{"compound": "InGaZnO₄ in the amorphous phase", "system": "Ga atom (neighbours O at 1.84, 1.90, 1.96, 2.00 and 2.07 Å; nearest metal Zn at 2.94 Å; 2.48 Å from the defect) at interstitial H (charge +1; as a hydroxyl; nearest metals Ga at 2.5 Å, Zn at 2.6 Å, Zn at 2.7 Å, In at 2.7 Å and Zn at 3.1 Å)", "method": "HSE06 on r²SCAN geometries", "remark": "such values missed their lab check; a learned potential made the glass", "quadrupole coupling C_Q of ⁷¹Ga [MHz]": -12.7, "field-gradient asymmetry η": 0.61}